Computed values

Q: What does DFT-LDA give for MnSb2F12 (space group P-1)?
A: The highest spin magnetic moment among all atomic sites is 4.420 μ_B.

Q: What does PET-MAD-S 1.6 (machine-learned potential) give for Mg2CdHg2Te5 (space group I-4m2) (+1.5% biaxial strain in the (110) plane)?
A: The strain energy per atom is 1.520 meV per atom and the average of the two in-plane principal stresses (tension taken as positive) is 0.480 GPa.